Task: estimate the r²SCAN-L result for Ag2UO4 in I4/mmm.
Answer: mean electron effective mass 0.50 m_e